PBEsol run on zinc- and titanium-codoped wurtzite Al0.75Sc0.25N, with 8.33% and 8.33% of cation sites occupied, respectively, cell and ions relaxed to zero stress, one Al28Sc12Ti4Zn4N48 SQS cell, single ferroelectric domain (remark: not checked against measurements) finished: elastic stiffness C11 = 291 GPa, elastic stiffness C12 = 146 GPa, elastic stiffness C13 = 131 GPa, elastic stiffness C33 = 193 GPa, elastic stiffness C44 = 90 GPa